{"compound": "monoclinic HfO2", "space_group": "P21/c", "system": "Nb on Hf's site next to Sn on Hf's site, charge -2, spin 1/2, about C1 symmetry, nucleus: Sn with 3 O at 2.15 to 2.25 Å, part of the defect, 3.22 Å from the atom with the most spin", "method": "DD-PBE0 on HSE06 geometries", "atomic spin population (Voronoi partitioning) [electrons]": -0.003}